## SrCo2Sn8 [Cccm], (001) surface, ending in half a plane of Sr2Sn2 over Sn
DFT-r2SCAN results
mean in-plane tensile surface stress: 0.7 N/m

## ZrYAs (103) [I4/mmm], half a layer of Zr termination above As
DFT-r2SCAN results
mean in-plane tensile surface stress: 1.4 N/m

## InBa3P3 (001) [Pnma], half a layer of Ba termination above Ba, P, P, P, Ba, In, In, Ba, P, P, P, Ba, 2 Ba and Ba
r2SCAN+rVV10 results
theoretical surface electronic gap: 0.84 eV

## Sr(SCN)2 [C2/c], N and S on each other's sites, charge: 0
DFT-r2SCAN results
close anti-site pair energy: 0.60 eV

## C20H44Li2N4 [P-1], O incorporated on the N sublattice (ON), Wyckoff 2i, at 0.11 0.59 0.21 in direct coordinates
r2SCAN+rVV10 with HSE06 band edges results
unpaired-electron count n_unp at a net charge of +1: 0.00
unpaired-electron count n_unp at a net charge of 0: 1
unpaired-electron count n_unp at a net charge of -1: 0.00

## Mg5(BO3)3F [Pnma], S on F's site
DFT-HSE06 results
remark: further charges may be stable
triple donor level (+2/+3) above E_v: 1.30 eV
triple donor level (+2/+3) below E_c: 5.96 eV
double donor level (+1/+2) above E_v: 1.53 eV
double donor level (+1/+2) below E_c: 5.74 eV
donor level (0/+1) above E_v: 2.54 eV
donor level (0/+1) below E_c: 4.73 eV

## Ir3RuLa2P4 (112) [P-4m2], Ir termination above P
DFT-r2SCAN results
E_surf: 1.22 J m⁻²

## ordered Cd0.5Zn0.5S [P-4m2], Cd monovacancy (VCd)
r2SCAN with HSE06 band edges results
remark: further charges may be stable
emission FWHM at 300 K for electron capture in charge state -1: 0.37 eV